Simulation summary

crystal, symmetry, theory, result
Pt₇Mg₄Ge₆, Im3̄m, r2SCAN, average QTAIM atomic volume of Mg 5.8 Å3; average QTAIM atomic volume of Pt 22.0 Å3; average QTAIM atomic volume of Ge 16.6 Å3
CrWO4, Pc, r2SCAN+U, average QTAIM atomic volume of Cr 7.8 Å3; average QTAIM atomic volume of W 9.6 Å3; average QTAIM atomic volume of O 11.6 Å3
GaMg₂BaSi, I4mm, r2SCAN, average QTAIM atomic volume of Ba 27.9 Å3; average QTAIM atomic volume of Mg 8.6 Å3; average QTAIM atomic volume of Ga 38.8 Å3; average QTAIM atomic volume of Si 40.1 Å3
Li3AgU3Se8, R-3m, r2SCAN, average QTAIM atomic volume of Li 4.2 Å3; average QTAIM atomic volume of Ag 19.8 Å3; average QTAIM atomic volume of U 20.7 Å3; average QTAIM atomic volume of Se 34.6 Å3
Tl4As, P4/nbm, r2SCAN+rVV10, average QTAIM atomic volume of Tl 30.3 Å3; average QTAIM atomic volume of As 26.9 Å3
Ir₃MnY₂Si₄, P4̄m2, r2SCAN, average QTAIM atomic volume of Y 14.5 Å3; average QTAIM atomic volume of Mn 12.7 Å3; average QTAIM atomic volume of Ir 25.2 Å3; average QTAIM atomic volume of Si 12.4 Å3
LaRb₃F₆, C2/m, r2SCAN, average QTAIM atomic volume of Rb 28.2 Å3; average QTAIM atomic volume of La 19.2 Å3; average QTAIM atomic volume of F 19.8 Å3
Bi₂RuZr₃Sc₃, P6̄2m, r2SCAN, average QTAIM atomic volume of Sc 13.6 Å3; average QTAIM atomic volume of Zr 20.0 Å3; average QTAIM atomic volume of Ru 32.0 Å3; average QTAIM atomic volume of Bi 37.7 Å3
FeV3O8, P-1, r2SCAN+U, average QTAIM atomic volume of Fe 7.6 Å3; average QTAIM atomic volume of V 7.0 Å3; average QTAIM atomic volume of O 13.5 Å3
ZnMgGeO₄, P4₁22, r2SCAN, average QTAIM atomic volume of Mg 4.4 Å3; average QTAIM atomic volume of Zn 8.3 Å3; average QTAIM atomic volume of Ge 7.8 Å3; average QTAIM atomic volume of O 12.7 Å3
C₁₃H₇Cl₂FO₂, P2₁, r2SCAN+rVV10, average QTAIM atomic volume of C 9.7 Å3; average QTAIM atomic volume of H 6.6 Å3; average QTAIM atomic volume of O 15.4 Å3; average QTAIM atomic volume of Cl 30.4 Å3; average QTAIM atomic volume of F 14.3 Å3
Pd5CuZn2, Pbam, r2SCAN, average QTAIM atomic volume of Pd 15.9 Å3; average QTAIM atomic volume of Cu 10.9 Å3; average QTAIM atomic volume of Zn 11.0 Å3